Simulation summary

corundum (Al2O3), C_Al-V_Al complex, charge 0, spin 1, about C1 symmetry, nucleus: O with 4 Al at 1.86 to 2.04 Å, 9.98 Å from the atom with the most spin by HSE06 (remark: the ground state is unsure) => net p-electron spin within the atom's projector augmented-wave sphere 0.111 electrons
HfO2 (Pca21), Si on Hf's site next to interstitial O, charge +1, spin 1/2, about C1 symmetry, nucleus: O with 1 O at 1.31 Å, 1 Si at 1.81 Å and 1 Hf at 2.87 Å, part of the defect and with the most spin by HSE06 (remark: the electron may be partly the host's own) => net p-electron spin within the atom's projector augmented-wave sphere 0.486 electrons